monoclinic ScMoO2 (#15) by HSE => theoretical band gap E_g 0.00 eV